First-principles data

hafnium oxide (001) (P4₂/nmc)/palladium disulfide (001) (Pbca) interface by r²SCAN+rVV10 -> work of separation per unit area 0.33 J m-2, minimum distance across the interface d_min 2.95 angstrom, interfacial dipole 0.13 eV
cadmium sulfide (110) (F4̄3m) on an AlGaAs₂(112) (P4̄m2) [zincblende (110)] substrate, lattice match 2 by r²SCAN+rVV10 with dielectric-dependent hybrid r²SCAN band edges (remark: not checked against measurements) -> VBM of the film relative to the substrate -1.44 eV, CBM of the film relative to the substrate -0.70 eV
zirconium silicon selenide (001) (P4/nmm)/PtAl(100) (P2₁3) interface by r²SCAN+rVV10 -> work of separation per unit area 0.77 J m-2, minimum distance across the interface d_min 2.54 angstrom, contact potential difference V_CPD 0.36 eV
vanadium(110) deposited on lanthanum oxyorthosilicate (1̄01) (X1 oxyorthosilicate type) by r²SCAN+rVV10 (remark: this method failed a lab check: a work of adhesion's change between two substrates) -> interface separation energy 1.69 J m-2, work of adhesion (capped at twice the metal surface energy) 1.69 J m-2, equilibrium contact angle 115 deg
copper indium telluride (110) (I4̄2d) covered by zirconium disilicide (001) (Cmcm) by r²SCAN+rVV10 with HSE06 band edges (remark: this method failed a lab check: a barrier's change between two metals on one substrate) -> electron injection barrier 0.46 eV, hole injection barrier 0.37 eV
lanthanum monoselenide (100) (Fm3̄m)/lanthanum oxyorthosilicate (010) (P2₁/c) interface by r²SCAN+rVV10 -> minimum distance across the interface d_min 2.42 angstrom, interfacial dipole 0.62 eV
CrSi on Si(110), with segregated Ag by r²SCAN -> interfacial energy γ 1.18 J m-2
Ru2Si on Si(110), with segregated Ir by r²SCAN with HSE06 band edges (remark: this method failed its lab check) -> electron injection barrier 0.75 eV, hole injection barrier 0.36 eV
Eu on BAs(001) by r²SCAN with HSE06 band edges (remark: this method failed a lab check: a barrier's change between two contacts on one III–V crystal; this method failed a lab check: a barrier's change between two nitrides or other such compounds on Si or Ge) -> electron injection barrier 1.12 eV, hole injection barrier 0.64 eV
I-4 ZnGa2Se4(001) on I4/mmm RbAgO(110) by r²SCAN+rVV10 with HSE06 band edges -> VBM of the film relative to the substrate 0.69 eV, CBM of the film relative to the substrate 0.24 eV
a-Hf₀.₈Mg₀.₂O₁.₈ in contact with single-layer molybdenum disulfide by r²SCAN (remark: a learned potential made the glass; this method failed its lab check) -> dielectric layer mass density 8.253 g/cm^3, optical dielectric constant of the insulator 3.931
antimony(0001) deposited on TiO2-terminated barium titanate (001) (cubic perovskite type) by r²SCAN+rVV10 with HSE06 band edges -> electron injection barrier 0.56 eV
boron nitride (110) (F4̄3m)/yttrium platinum antimonide (110) (F4̄3m) interface by r²SCAN+rVV10 -> work of separation per unit area 1.26 J m-2, minimum distance across the interface d_min 2.31 angstrom, interfacial dipole 1.13 eV
a-Ca₂Ga₂O₅ in contact with silicon by r²SCAN (remark: a learned potential made the glass; this method failed its lab check) -> dielectric layer mass density 3.841 g/cm^3, optical dielectric constant of the insulator 3.170
thorium(100) (Fm3̄m)/Sr₄P₂O(001) (I4/mmm) interface by r²SCAN+rVV10 (remark: this method failed a lab check: work of separation) -> work of separation per unit area 0.87 J m-2
Ru impurity in Pt at T = 750 K by r²SCAN -> ΔG_seg (bulk → GB) 0.077 eV, segregation energy at the most favourable site -0.165 eV, change in crystal volume due to one solute atom -1.814 Å³
a-Ga₀.₉In₀.₁O₁.₅ in contact with silicon by r²SCAN (remark: a learned potential made the glass; this method failed its lab check) -> dielectric layer mass density 5.225 g/cm^3, optical dielectric constant of the insulator 3.548
aluminum(100)/single-layer zirconium triselenide junction by r²SCAN+rVV10 (remark: the sheet didn't stay whole) -> unrelaxed W_sep 1.045 J m-2, interfacial spacing 2.589 angstrom, WF of the contact 4.350 eV, shift of the vacuum level caused by the 2D overlayer 0.531 eV
SrIn₂P₂(0001) (P6₃/mmc) covered by vanadium aluminum carbide (0001) (P6₃/mmc) by r²SCAN+rVV10 with HSE06 band edges (remark: this method failed a lab check: a barrier's change between two metals on one substrate) -> electron injection barrier 1.06 eV, hole injection barrier -0.06 eV
lanthanum scandate/LaScₓIn₁₋ₓO₃ (x = 0.25) heterojunction, pseudomorphic on NdScO₃(001) by a dielectric-dependent hybrid with spin–orbit coupling -> VBM of the first layer relative to the second layer -0.207 eV, calculated Eg(first layer) 6.184 eV, calculated Eg(second layer) 5.517 eV
cadmium chloride (0001) (R3̄m) on a CaCd₂As₂(0001) (P3̄m1) substrate by r²SCAN+rVV10 with HSE06 band edges -> VBM of the film relative to the substrate -4.74 eV, CBM of the film relative to the substrate -0.79 eV
CuPd(110) deposited on TiO2-terminated strontium titanate (001) (cubic perovskite type) by r²SCAN+rVV10 (remark: this method failed a lab check: a work of adhesion's change between two substrates) -> interface separation energy 1.39 J m-2, work of adhesion (capped at twice the metal surface energy) 1.39 J m-2, equilibrium contact angle 107 deg
aluminum antimonide (110) covered by titanium aluminide by r²SCAN -> interfacial energy γ 1.06 J m-2
Fm-3m TaC(100) on I4/mcm Ta2Ni(101) by r²SCAN+rVV10 -> work of separation per unit area 3.99 J m-2, minimum distance across the interface d_min 2.00 angstrom, contact potential difference V_CPD -0.79 eV